crystal & space group & method & volume [Å³ per atom] \\
\hline
orthorhombic Mo₄SiCN₂ & No. 25 & optB88-vdW & 11.6 \\